Relaxed structures from a DFT study of B substituting for Si at the Σ3 (112)[1-10] symmetric tilt grain boundary in diamond-cubic Si

They can include metastable forms and reference structures, such as a clean host or a free molecule. Learned potentials proposed many of the starting structures, and made any amorphous part.

A periodic cell (BSi223, charge -1), relaxed in r2SCAN:
224
Lattice="11.549 9.4297 0 -3.8497 9.4297 0 0 0 31.8957" pbc="T T T"
Si -2.779 10.245 0.084
Si 0.857 10.242 0.082
Si 4.921 10.246 0.083
Si 8.556 10.242 0.081
Si 2.887 11.464 0.444
Si 10.586 11.464 0.444
Si -0.959 11.701 0.496
Si 6.74 11.702 0.495
Si 0.894 6.315 1.681
Si 4.88 6.317 1.676
Si -2.188 8.613 1.724
Si 0.267 8.615 1.733
Si 5.511 8.614 1.724
Si 7.967 8.615 1.733
Si 4.745 15.745 1.681
Si 8.728 15.746 1.677
Si -0.966 2.991 2.675
Si 2.889 3.177 2.696
Si 2.888 5.577 2.742
Si 2.884 12.42 2.675
Si 6.739 12.606 2.698
Si 6.738 15.007 2.745
Si -0.965 5.372 2.781
Si 2.885 14.802 2.781
Si 0.988 2.334 3.821
Si 0.935 11.763 3.834
Si 4.836 11.764 3.822
Si 8.636 11.762 3.836
Si -2.81 9.407 3.87
Si 0.877 9.405 3.892
Si 4.888 9.407 3.87
Si 8.578 9.405 3.893
Si 2.893 8.635 4.917
Si 6.744 18.064 4.918
Si -0.968 6.22 5
Si 6.731 6.22 5
Si 2.889 6.277 4.987
Si 6.739 15.705 4.992
Si -0.979 8.592 5.092
Si 6.72 8.592 5.091
Si 0.965 3.118 6.034
Si 4.811 12.547 6.037
Si 0.97 5.471 6.103
Si 4.801 5.468 6.116
Si 0.955 12.542 6.054
Si 8.659 12.541 6.057
Si 4.817 14.901 6.105
Si 8.653 14.897 6.12
Si -0.95 2.339 7.151
Si 2.904 9.409 7.186
Si 10.607 9.406 7.186
Si -0.975 11.753 7.154
Si 2.891 11.771 7.152
Si 6.725 11.753 7.151
Si -0.984 9.392 7.296
Si 6.714 9.392 7.295
Si 4.803 6.245 8.348
Si 0.968 6.258 8.328
Si 0.983 8.609 8.314
Si 8.682 8.607 8.31
Si 4.812 15.686 8.331
Si -2.91 8.596 8.413
Si 4.787 8.596 8.41
Si 8.661 15.674 8.354
Si -0.939 3.124 9.364
Si 2.87 3.122 9.36
Si 2.892 12.556 9.365
Si 6.72 12.552 9.356
Si -0.946 5.494 9.476
Si 2.875 5.488 9.476
Si 2.889 14.925 9.474
Si 6.727 14.918 9.472
Si 0.953 11.743 10.402
Si 4.807 11.701 10.43
Si 8.664 11.741 10.38
Si 0.969 2.272 10.451
Si 0.974 9.399 10.524
Si 8.675 9.397 10.519
Si -2.893 9.367 10.679
Si 4.797 9.368 10.676
Si -0.914 6.293 11.727
Si 2.851 6.295 11.719
Si 6.752 6.295 11.724
Si 6.705 15.728 11.712
Si -0.886 8.66 11.785
Si 2.811 8.661 11.802
Si 6.809 8.662 11.773
Si 10.514 8.663 11.796
Si 0.939 12.627 12.537
Si 8.664 12.629 12.508
Si 0.982 3.004 12.643
Si 4.805 12.439 12.615
Si 4.808 14.798 12.748
Si 8.666 14.947 12.73
Si 0.978 5.36 12.79
Si 4.793 5.512 12.761
Si 2.802 11.868 13.737
Si 6.813 11.87 13.731
Si 10.511 11.871 13.738
Si 2.964 2.452 13.817
Si -0.283 9.584 13.945
Si 2.184 9.579 13.946
Si 7.423 9.578 13.933
Si 9.889 9.581 13.942
Si 1.001 5.267 15.136
Si 4.758 5.404 15.116
Si 4.806 14.713 15.084
Si 8.672 14.878 15.08
Si -0.999 4.046 15.491
Si 2.829 13.476 15.486
Si 6.787 13.477 15.483
Si 2.931 3.94 15.713
Si 6.826 8.61 16.039
Si 10.478 8.61 16.042
Si 2.762 8.628 16.055
Si -0.858 8.706 16.094
Si 8.653 7.164 16.446
Si -2.87 7.424 16.394
Si 4.79 7.394 16.404
Si 0.938 7.188 16.467
Si -0.935 3.107 17.637
B 2.978 3.128 17.622
Si 6.815 12.546 17.632
Si 2.773 12.562 17.637
Si 7.438 10.247 17.671
Si 2.128 10.283 17.657
Si 9.896 10.259 17.663
Si -0.349 10.507 17.664
Si 1.207 3.762 18.554
Si 4.612 3.966 18.598
Si 0.988 6.186 18.622
Si 4.779 6.372 18.603
Si 4.807 15.679 18.64
Si 8.677 15.86 18.609
Si 4.794 13.285 18.673
Si 8.712 13.475 18.706
Si -0.906 7.1 19.727
Si 2.853 7.102 19.741
Si 6.735 7.067 19.747
Si 6.718 16.52 19.747
Si 6.805 9.432 19.815
Si 10.516 9.446 19.802
Si -0.876 9.477 19.766
Si 2.784 9.459 19.787
Si 0.995 3.15 20.84
Si -2.88 10.22 20.836
Si 4.788 10.222 20.827
Si 0.938 12.639 20.865
Si 4.806 12.58 20.912
Si 8.672 12.628 20.92
Si 0.956 10.272 21.01
Si 8.67 10.252 21.008
Si 2.879 6.305 21.95
Si 2.878 3.949 22.015
Si -0.923 3.958 21.989
Si -0.954 6.321 21.951
Si 6.735 6.309 21.97
Si 2.871 13.383 22.002
Si 6.731 13.383 22.017
Si 6.735 15.736 21.957
Si -2.89 7.085 23.056
Si 0.97 7.102 23.066
Si 4.797 7.085 23.06
Si 8.668 7.099 23.066
Si -2.906 9.447 23.1
Si 4.786 9.447 23.097
Si 0.975 9.463 23.21
Si 8.679 9.46 23.214
Si -0.945 3.185 24.234
Si 2.879 3.171 24.24
Si -0.988 10.249 24.231
Si 6.709 10.247 24.224
Si 2.881 12.611 24.243
Si 6.731 12.598 24.24
Si 2.902 10.26 24.321
Si 10.61 10.262 24.319
Si 0.974 6.305 25.272
Si 4.794 6.301 25.27
Si 4.824 15.734 25.272
Si 8.648 15.729 25.266
Si 0.971 3.939 25.385
Si 4.8 3.932 25.376
Si 4.814 13.367 25.375
Si 8.661 13.361 25.363
Si -0.966 7.116 26.301
Si 6.732 7.115 26.3
Si 2.886 7.157 26.348
Si 6.738 16.586 26.344
Si -0.982 9.46 26.44
Si 6.717 9.459 26.437
Si 2.894 9.491 26.59
Si 10.595 9.491 26.588
Si 0.992 3.133 27.629
Si 0.93 12.562 27.623
Si 4.84 12.563 27.623
Si 8.632 12.562 27.614
Si -2.82 10.197 27.718
Si 0.884 10.196 27.694
Si 4.879 10.198 27.716
Si 8.584 10.197 27.69
Si -0.964 6.234 28.432
Si 6.735 6.235 28.431
Si 2.886 6.424 28.535
Si 6.737 15.854 28.532
Si -0.965 3.914 28.652
Si 2.887 4.063 28.672
Si 2.885 13.344 28.651
Si 6.738 13.493 28.665
Si -2.811 6.996 29.661
Si 0.884 6.995 29.66
Si 4.888 6.997 29.661
Si 4.735 16.426 29.658
Si -2.195 9.286 29.868
Si 0.271 9.287 29.86
Si 5.505 9.287 29.867
Si 7.971 9.288 29.858
Si -0.964 3.993 31.005
Si 2.887 4.146 31.013
Si 2.888 13.423 31.005
Si 6.737 13.574 31.008
Si 0.916 5.395 31.419
Si 4.858 5.396 31.417
Si 4.767 14.826 31.417
Si 8.706 14.824 31.417

A periodic cell (BSi223, charge -1), relaxed in r2SCAN:
224
Lattice="11.549 9.4297 0 -3.8497 9.4297 0 0 0 31.8957" pbc="T T T"
Si 0.855 10.249 0.091
Si -2.781 10.251 0.094
Si 4.917 10.251 0.092
Si 8.555 10.251 0.092
Si 2.885 11.469 0.453
Si 10.587 11.47 0.458
Si -0.962 11.706 0.507
Si 6.735 11.706 0.508
Si 0.893 6.322 1.687
Si 4.877 6.322 1.685
Si -2.189 8.621 1.735
Si 0.266 8.62 1.741
Si 5.508 8.619 1.732
Si 7.964 8.62 1.739
Si 4.741 15.751 1.686
Si 8.728 15.753 1.685
Si -0.961 2.997 2.691
Si 2.887 3.183 2.708
Si 2.882 12.425 2.684
Si 6.732 12.611 2.71
Si 6.736 15.011 2.746
Si -0.965 5.379 2.789
Si 2.886 5.583 2.75
Si 2.883 14.807 2.787
Si 0.993 2.344 3.846
Si 0.934 11.767 3.842
Si 4.83 11.768 3.84
Si 8.633 11.768 3.837
Si -2.809 9.415 3.882
Si 0.878 9.411 3.898
Si 4.885 9.412 3.878
Si 8.576 9.41 3.896
Si 2.891 8.64 4.925
Si 6.742 18.068 4.92
Si -0.966 6.227 5.006
Si 6.729 6.224 5.004
Si 2.888 6.283 4.994
Si 6.736 15.709 4.989
Si -0.976 8.598 5.101
Si 6.72 8.595 5.094
Si 0.98 3.13 6.067
Si 0.97 5.486 6.118
Si 4.799 5.471 6.12
Si 0.956 12.544 6.062
Si 4.798 12.548 6.059
Si 8.654 12.546 6.054
Si 4.818 14.901 6.102
Si 8.65 14.902 6.113
Si -0.955 2.345 7.146
Si 2.9 9.413 7.193
Si 10.604 9.412 7.186
Si -0.955 11.76 7.192
Si 2.875 11.773 7.183
Si 6.724 11.754 7.152
Si -0.978 9.4 7.304
Si 6.712 9.393 7.297
Si 0.97 6.28 8.342
Si 0.985 8.64 8.345
Si 8.681 8.605 8.306
Si 4.813 15.685 8.322
Si 8.654 15.68 8.342
Si 4.803 6.243 8.351
Si -2.911 8.601 8.406
Si 4.785 8.594 8.41
Si -0.952 3.124 9.355
Si 2.923 3.111 9.411
Si 2.851 12.547 9.404
Si 6.717 12.549 9.357
Si -0.956 5.495 9.456
Si 2.873 5.479 9.473
Si 2.898 14.915 9.458
Si 6.726 14.916 9.46
Si 0.967 2.281 10.418
Si 4.799 11.707 10.419
Si 8.657 11.726 10.377
Si 8.661 9.377 10.521
Si 0.993 9.462 10.553
Si 0.968 11.84 10.642
Si -2.893 9.377 10.668
Si 4.794 9.372 10.672
Si 6.717 6.248 11.71
Si -0.929 6.301 11.695
Si 2.902 6.253 11.719
Si 6.7 15.722 11.701
Si 2.826 8.629 11.797
Si 6.787 8.624 11.769
Si -0.879 8.666 11.76
Si 10.518 8.656 11.781
B 0.962 12.622 12.504
Si 8.661 12.612 12.504
Si 1.035 3.003 12.604
Si 4.734 12.431 12.605
Si 4.809 5.231 12.663
Si 0.969 5.36 12.716
Si 4.797 14.789 12.718
Si 8.662 14.935 12.706
Si -0.673 11.958 13.571
Si 2.594 11.954 13.573
Si 6.773 11.861 13.708
Si 10.546 11.862 13.711
Si -0.264 9.62 13.892
Si 2.184 9.616 13.898
Si 7.42 9.577 13.911
Si 9.888 9.582 13.922
Si 4.809 5.437 15.021
Si 0.976 5.277 15.053
Si 4.789 14.698 15.056
Si 8.658 14.86 15.056
Si 2.954 4.021 15.428
Si 2.81 13.447 15.429
Si -1.002 4.04 15.46
Si 6.77 13.465 15.462
Si -0.858 8.636 15.998
Si 2.777 8.64 16
Si 6.835 8.616 16.02
Si 10.471 8.605 16.022
Si 4.801 7.4 16.346
Si 0.961 7.173 16.407
Si 8.648 7.151 16.425
Si -2.883 7.403 16.372
Si -1.032 3.112 17.61
Si 2.953 3.111 17.59
Si 2.813 12.54 17.589
Si 6.8 12.543 17.616
Si -0.272 10.245 17.664
Si 2.184 10.247 17.656
Si 7.428 10.245 17.667
Si 9.883 10.245 17.656
Si 0.957 6.259 18.609
Si 4.809 6.439 18.581
Si 4.804 15.679 18.624
Si 8.663 15.871 18.601
Si 0.964 3.856 18.66
Si 4.809 4.057 18.694
Si 4.799 13.28 18.665
Si 8.661 13.489 18.709
Si 2.859 7.095 19.737
Si 6.707 16.525 19.745
Si -0.935 7.097 19.756
Si 6.754 7.095 19.753
Si -0.881 9.454 19.821
Si 2.805 9.451 19.798
Si 6.817 9.452 19.823
Si 10.505 9.451 19.801
Si 0.952 0.797 20.841
Si 4.799 10.225 20.843
Si 0.959 3.156 20.907
Si 0.963 12.641 20.916
Si 4.803 12.583 20.911
Si 8.663 12.64 20.926
Si 0.974 10.269 21.018
Si 8.673 10.268 21.02
Si -0.953 3.963 22.038
Si 2.877 3.959 22.024
Si -0.959 6.319 21.975
Si 2.881 6.312 21.952
Si 6.736 6.318 21.974
Si 2.891 13.392 22.038
Si 6.723 13.389 22.025
Si 6.73 15.742 21.958
Si 0.971 7.108 23.073
Si 4.798 7.09 23.067
Si 8.667 7.107 23.073
Si -2.91 9.454 23.109
Si 4.788 9.452 23.11
Si 8.65 16.521 23.067
Si 0.979 9.469 23.221
Si 8.678 9.469 23.223
Si 2.878 3.175 24.249
Si -0.989 10.253 24.237
Si 6.71 10.253 24.237
Si 6.726 12.604 24.25
Si -0.959 3.186 24.27
Si 2.906 10.265 24.336
Si 10.606 10.265 24.335
Si 2.888 12.616 24.27
Si 0.974 6.311 25.28
Si 4.792 6.306 25.277
Si 4.823 15.741 25.28
Si 8.643 15.736 25.277
Si 0.969 3.945 25.397
Si 4.798 3.937 25.388
Si 4.817 13.374 25.397
Si 8.648 13.367 25.386
Si -0.968 7.12 26.308
Si 6.73 7.121 26.308
Si 2.885 7.161 26.358
Si -0.983 9.464 26.448
Si 6.716 9.464 26.448
Si 6.735 16.59 26.357
Si 2.893 9.495 26.603
Si 10.593 9.494 26.602
Si 0.991 3.138 27.64
Si 0.927 12.567 27.634
Si 4.84 12.568 27.64
Si 8.626 12.567 27.633
Si -2.82 10.202 27.728
Si 0.882 10.201 27.703
Si 4.879 10.202 27.728
Si 8.582 10.201 27.703
Si -0.966 6.238 28.439
Si 6.733 6.239 28.439
Si 2.885 6.428 28.545
Si 6.735 15.857 28.544
Si -0.967 3.918 28.663
Si 2.885 4.067 28.684
Si 2.882 13.349 28.662
Si 6.735 13.497 28.684
Si -2.812 7.001 29.669
Si 0.882 7.001 29.667
Si 4.887 7.002 29.669
Si 4.732 16.431 29.667
Si -2.196 9.291 29.879
Si 0.269 9.292 29.87
Si 5.504 9.291 29.878
Si 7.97 9.293 29.87
Si -0.965 3.998 31.016
Si 2.885 4.151 31.024
Si 2.884 13.428 31.014
Si 6.735 13.581 31.024
Si 0.914 5.402 31.426
Si 4.855 5.401 31.426
Si 4.763 14.832 31.425
Si 8.706 14.831 31.426

A periodic cell (BSi223, charge -1), relaxed in r2SCAN:
224
Lattice="11.549 9.4297 0 -3.8497 9.4297 0 0 0 31.8957" pbc="T T T"
Si -2.779 10.247 0.091
Si 0.857 10.245 0.088
Si 4.921 10.248 0.089
Si 8.557 10.245 0.088
Si 2.887 11.466 0.448
Si 10.587 11.467 0.45
Si -0.96 11.702 0.502
Si 6.74 11.703 0.501
Si 0.894 6.316 1.687
Si 4.879 6.318 1.685
Si -2.187 8.616 1.734
Si 0.268 8.615 1.739
Si 5.511 8.615 1.73
Si 7.966 8.616 1.738
Si 4.744 15.746 1.686
Si 8.73 15.747 1.693
Si -0.963 2.991 2.683
Si 2.889 3.177 2.703
Si 2.887 5.577 2.75
Si 2.884 12.421 2.679
Si 6.739 12.607 2.702
Si -0.96 5.373 2.796
Si 2.886 14.802 2.787
Si 6.735 15.007 2.754
Si 0.99 2.335 3.832
Si 0.936 11.761 3.837
Si 4.837 11.763 3.825
Si 8.635 11.761 3.837
Si -2.808 9.407 3.883
Si 0.881 9.404 3.898
Si 4.888 9.406 3.876
Si 8.578 9.404 3.897
Si 2.895 8.632 4.925
Si 6.743 18.061 4.923
Si -0.958 6.218 5.02
Si 6.731 6.217 5.006
Si 2.89 6.273 4.996
Si 6.732 15.703 5.003
Si -0.973 8.589 5.101
Si 6.721 8.589 5.095
Si 0.971 3.119 6.047
Si 4.812 12.545 6.039
Si 0.982 5.474 6.136
Si 4.802 5.465 6.122
Si 0.959 12.539 6.054
Si 8.656 12.539 6.056
Si 4.81 14.898 6.125
Si 8.652 14.895 6.121
Si -0.954 2.335 7.146
Si 2.894 11.765 7.149
Si 2.908 9.404 7.194
Si 10.602 9.403 7.19
Si -0.967 11.749 7.159
Si 6.725 11.747 7.15
Si -0.975 9.388 7.305
Si 6.712 9.385 7.3
Si 0.99 8.614 8.336
Si 8.679 8.597 8.313
Si 4.805 6.231 8.355
Si 0.996 6.256 8.373
Si -2.909 8.592 8.407
Si 4.788 8.585 8.417
Si 4.791 15.677 8.358
Si 8.656 15.671 8.352
Si -0.953 3.112 9.357
Si 2.894 3.116 9.363
Si 6.717 12.546 9.355
Si 2.892 12.56 9.353
Si -0.951 5.487 9.465
Si 2.908 5.483 9.537
Si 6.718 5.495 9.523
Si 6.722 14.913 9.47
Si 0.968 2.271 10.421
Si 4.803 11.698 10.421
Si 8.651 11.712 10.379
Si 0.979 11.769 10.439
Si 8.645 9.359 10.531
Si 1.011 9.402 10.553
Si -2.896 9.369 10.668
Si 4.8 9.367 10.682
Si -0.898 6.297 11.704
Si 6.673 15.721 11.709
Si 3.09 6.193 11.831
Si 6.534 6.191 11.823
Si 2.849 8.584 11.809
Si 6.775 8.579 11.782
Si -0.881 8.662 11.759
Si 10.512 8.654 11.781
Si 8.659 12.626 12.496
Si 0.966 12.854 12.502
Si 0.972 3.02 12.601
Si 4.799 12.45 12.601
Si 1.036 5.379 12.72
B 4.813 5.47 12.711
Si 4.736 14.809 12.721
Si 8.664 14.947 12.706
Si 2.998 2.477 13.684
Si 2.777 11.902 13.688
Si 6.804 11.866 13.712
Si 10.514 11.868 13.713
Si -0.263 9.612 13.896
Si 2.196 9.602 13.9
Si 7.418 9.573 13.904
Si 9.884 9.583 13.917
Si 4.811 5.465 14.79
Si 0.966 5.287 15.055
Si 4.803 14.712 15.056
Si 8.659 14.869 15.055
Si 2.964 4.078 15.434
Si 2.806 13.505 15.433
Si -1.007 4.046 15.462
Si 6.777 13.472 15.463
Si -0.857 8.64 16.006
Si 2.786 8.633 16.001
Si 6.828 8.618 16.011
Si 10.473 8.619 16.02
Si 4.805 7.36 16.275
Si 0.96 7.18 16.409
Si 8.652 7.166 16.42
Si -2.885 7.411 16.371
Si -1.032 3.119 17.61
Si 2.965 3.14 17.585
Si 2.192 10.264 17.641
Si 6.801 12.55 17.615
Si 2.806 12.567 17.582
Si 7.422 10.249 17.66
Si -0.266 10.266 17.654
Si 9.88 10.254 17.654
Si 4.811 6.444 18.542
Si 0.957 6.268 18.608
Si 4.806 15.691 18.618
Si 8.663 15.879 18.6
Si 0.967 3.866 18.654
Si 4.813 4.07 18.704
Si 4.799 13.292 18.658
Si 8.661 13.496 18.709
Si 2.869 7.105 19.718
Si 6.748 7.102 19.735
Si 6.707 16.533 19.742
Si -0.935 7.109 19.752
Si -0.879 9.468 19.81
Si 2.808 9.463 19.786
Si 6.817 9.458 19.817
Si 10.505 9.459 19.797
Si 0.954 0.806 20.836
Si 4.801 10.233 20.836
Si 0.961 3.165 20.901
Si 0.965 12.647 20.919
Si 4.803 12.591 20.904
Si 8.663 12.646 20.925
Si 0.977 10.276 21.01
Si 8.672 10.274 21.015
Si 2.886 6.322 21.938
Si -0.952 3.971 22.033
Si 2.878 3.968 22.02
Si -0.958 6.327 21.97
Si 6.734 6.326 21.96
Si 2.894 13.4 22.035
Si 6.723 13.395 22.021
Si 6.73 15.748 21.954
Si -2.898 7.097 23.063
Si 0.975 7.113 23.065
Si 4.799 7.096 23.06
Si 8.665 7.112 23.066
Si -2.909 9.46 23.104
Si 4.789 9.459 23.104
Si 0.981 9.474 23.214
Si 8.679 9.473 23.218
Si 2.878 3.18 24.244
Si -0.987 10.258 24.231
Si 6.711 10.257 24.233
Si 6.727 12.608 24.245
Si -0.957 3.192 24.265
Si 2.907 10.27 24.33
Si 10.607 10.27 24.33
Si 2.891 12.621 24.267
Si 0.977 6.315 25.273
Si 4.793 6.309 25.271
Si 4.823 15.744 25.274
Si 8.644 15.74 25.273
Si 0.97 3.948 25.393
Si 4.799 3.941 25.383
Si 4.819 13.378 25.394
Si 8.649 13.371 25.381
Si -0.966 7.123 26.303
Si 6.731 7.123 26.304
Si 2.887 7.163 26.354
Si -0.981 9.467 26.443
Si 6.717 9.467 26.444
Si 6.736 16.593 26.352
Si 2.894 9.497 26.598
Si 10.594 9.497 26.597
Si 0.992 3.139 27.637
Si 0.928 12.568 27.63
Si 4.842 12.569 27.637
Si 8.628 12.568 27.628
Si -2.819 10.203 27.724
Si 0.884 10.202 27.699
Si 4.88 10.204 27.724
Si 8.583 10.202 27.698
Si -0.964 6.239 28.435
Si 6.734 6.239 28.435
Si 2.886 6.428 28.541
Si 6.736 15.858 28.54
Si -0.966 3.919 28.658
Si 2.886 4.068 28.681
Si 2.884 13.349 28.658
Si 6.737 13.498 28.68
Si -2.81 7 29.668
Si 0.883 6.999 29.665
Si 4.888 7 29.667
Si 4.733 16.429 29.664
Si -2.195 9.29 29.875
Si 0.271 9.29 29.866
Si 5.505 9.29 29.874
Si 7.971 9.291 29.865
Si -0.964 3.997 31.012
Si 2.887 4.149 31.02
Si 2.886 13.426 31.011
Si 6.738 13.58 31.02
Si 0.915 5.399 31.424
Si 4.857 5.399 31.424
Si 4.766 14.829 31.423
Si 8.708 14.83 31.429

A periodic cell (BSi223, charge -1), relaxed in r2SCAN:
224
Lattice="11.549 9.4297 0 -3.8497 9.4297 0 0 0 31.8957" pbc="T T T"
Si -2.778 10.243 0.089
Si 0.857 10.239 0.088
Si 4.92 10.242 0.088
Si 8.557 10.239 0.086
Si 2.887 11.461 0.447
Si 10.587 11.462 0.447
Si -0.959 11.698 0.501
Si 6.74 11.697 0.498
Si 0.895 6.311 1.694
Si 4.879 6.312 1.682
Si -2.187 8.609 1.729
Si 0.268 8.611 1.742
Si 5.512 8.608 1.727
Si 7.967 8.61 1.737
Si 4.743 15.74 1.686
Si 8.729 15.742 1.682
Si -0.966 2.986 2.679
Si 2.891 3.171 2.703
Si 2.883 12.415 2.679
Si 6.739 12.6 2.699
Si 6.738 15 2.747
Si -0.968 5.367 2.793
Si 2.892 5.571 2.755
Si 2.883 14.796 2.788
Si 0.987 2.327 3.823
Si 0.936 11.757 3.841
Si 4.837 11.755 3.82
Si 8.634 11.755 3.836
Si -2.812 9.399 3.875
Si 0.879 9.398 3.903
Si 4.889 9.399 3.874
Si 8.577 9.397 3.897
Si 2.897 8.624 4.925
Si 6.743 18.054 4.921
Si -0.975 6.211 5.016
Si 6.732 6.211 5.007
Si 2.898 6.266 5.005
Si 6.738 15.695 4.993
Si -0.981 8.583 5.098
Si 6.72 8.583 5.097
Si 0.964 3.108 6.036
Si 4.816 12.537 6.032
Si 0.97 5.461 6.107
Si 4.812 5.463 6.145
Si 0.96 12.535 6.062
Si 8.653 12.531 6.055
Si 4.82 14.89 6.107
Si 8.641 14.886 6.137
Si 2.9 11.757 7.146
Si 10.593 11.756 7.143
Si 2.914 9.396 7.193
Si 10.602 9.393 7.19
Si -0.975 11.741 7.152
Si 6.724 11.739 7.151
Si -0.988 9.379 7.302
Si 6.717 9.379 7.301
Si 0.968 6.246 8.332
Si 0.985 8.597 8.307
Si 8.682 8.586 8.316
Si 4.817 15.663 8.334
Si 4.832 6.234 8.39
Si -2.916 8.577 8.417
Si 4.794 8.592 8.433
Si 8.628 15.656 8.379
Si -0.954 3.112 9.352
Si 2.865 3.1 9.359
Si 2.922 12.542 9.353
Si 6.713 12.544 9.351
Si -0.959 5.483 9.461
Si 2.879 5.472 9.474
Si 2.927 14.909 9.526
Si 6.698 14.906 9.532
Si 0.947 2.235 10.426
Si 0.972 11.734 10.37
Si 8.655 11.725 10.372
Si 0.981 9.392 10.513
Si 8.673 9.381 10.524
Si 4.823 11.712 10.469
Si -2.93 9.324 10.691
Si 4.833 9.36 10.707
Si -0.963 6.289 11.703
Si 2.887 6.29 11.71
Si 6.991 6.175 11.823
Si 6.841 8.572 11.782
Si 10.476 8.569 11.806
Si -0.889 8.653 11.759
Si 2.827 8.654 11.783
Si 6.481 15.602 11.828
Si 0.967 12.631 12.495
Si 8.655 12.632 12.493
Si 0.958 3.003 12.599
Si 4.813 12.682 12.577
Si 0.962 5.364 12.727
Si 4.885 5.521 12.699
B 4.81 14.763 12.732
Si 8.588 14.951 12.698
Si 2.965 2.439 13.711
Si 2.846 11.9 13.686
Si 6.777 11.897 13.683
Si 10.503 11.865 13.711
Si -0.258 9.585 13.909
Si 2.214 9.608 13.91
Si 7.403 9.604 13.896
Si 9.874 9.583 13.912
Si 4.809 14.748 14.799
Si 4.815 5.437 15.046
Si 8.652 14.865 15.045
Si 0.958 5.282 15.064
Si 2.874 13.506 15.43
Si 6.744 13.502 15.43
Si -1.016 4.041 15.459
Si 2.935 4.043 15.462
Si -0.859 8.623 16.016
Si 2.782 8.625 16.014
Si 6.847 8.62 16.003
Si 10.46 8.613 16.009
Si 8.652 7.119 16.326
Si 0.961 7.17 16.423
Si -2.895 7.405 16.362
Si 4.814 7.406 16.365
Si -1.036 3.113 17.607
Si 2.954 3.12 17.614
Si 9.877 10.247 17.647
Si 2.191 10.265 17.644
Si 7.424 10.257 17.648
Si 2.829 12.564 17.579
Si 6.791 12.56 17.58
Si -0.265 10.253 17.661
Si 0.958 6.259 18.62
Si 4.812 6.448 18.592
Si 4.805 15.682 18.558
Si 8.662 15.876 18.591
Si 0.956 3.858 18.666
Si 4.821 4.066 18.696
Si 4.809 13.288 18.66
Si 8.652 13.493 18.693
Si 2.86 7.105 19.739
Si 6.773 7.101 19.73
Si 6.696 16.526 19.717
Si -0.94 7.102 19.753
Si -0.879 9.459 19.817
Si 2.808 9.462 19.79
Si 6.819 9.46 19.806
Si 10.502 9.453 19.789
Si 0.95 0.798 20.834
Si 4.804 10.23 20.834
Si 0.956 3.157 20.909
Si 0.969 12.646 20.915
Si 4.807 12.588 20.904
Si 8.66 12.644 20.913
Si 0.977 10.274 21.013
Si 8.673 10.272 21.009
Si 6.725 15.746 21.937
Si -0.959 3.965 22.032
Si 2.878 3.964 22.017
Si -0.961 6.322 21.971
Si 2.882 6.318 21.951
Si 6.745 6.324 21.955
Si 2.897 13.397 22.032
Si 6.725 13.393 22.019
Si 0.97 7.11 23.07
Si 4.806 7.093 23.055
Si 8.67 7.11 23.065
Si -2.91 9.455 23.102
Si 4.791 9.455 23.102
Si 8.645 16.522 23.055
Si 0.981 9.472 23.215
Si 8.679 9.471 23.213
Si 2.879 3.176 24.242
Si -0.988 10.254 24.23
Si 6.712 10.254 24.23
Si 6.728 12.606 24.243
Si -0.96 3.188 24.264
Si 2.909 10.267 24.329
Si 10.606 10.266 24.328
Si 2.891 12.618 24.264
Si 0.975 6.311 25.275
Si 4.796 6.306 25.267
Si 4.825 15.741 25.272
Si 8.642 15.736 25.267
Si 0.97 3.945 25.389
Si 4.8 3.938 25.381
Si 4.82 13.375 25.391
Si 8.649 13.367 25.382
Si -0.969 7.12 26.301
Si 6.732 7.12 26.302
Si 2.888 7.16 26.351
Si -0.981 9.463 26.441
Si 6.718 9.464 26.441
Si 6.736 16.59 26.351
Si 2.895 9.494 26.596
Si 10.594 9.494 26.595
Si 0.992 3.136 27.633
Si 0.928 12.564 27.628
Si 4.842 12.566 27.634
Si 8.628 12.565 27.628
Si -2.819 10.2 27.722
Si 0.884 10.198 27.698
Si 4.881 10.2 27.722
Si 8.583 10.199 27.697
Si -0.965 6.236 28.433
Si 6.735 6.235 28.433
Si 2.887 6.425 28.538
Si 6.736 15.855 28.538
Si -0.965 3.916 28.656
Si 2.886 4.064 28.679
Si 2.884 13.345 28.656
Si 6.736 13.494 28.678
Si -2.811 6.997 29.665
Si 0.883 6.995 29.663
Si 4.889 6.996 29.665
Si 4.733 16.424 29.663
Si -2.194 9.287 29.873
Si 0.272 9.286 29.864
Si 5.505 9.286 29.872
Si 7.971 9.286 29.863
Si -0.962 3.992 31.01
Si 2.886 4.145 31.019
Si 2.886 13.421 31.009
Si 6.737 13.574 31.018
Si 0.916 5.396 31.427
Si 4.857 5.394 31.421
Si 4.765 14.824 31.422
Si 8.708 14.824 31.422
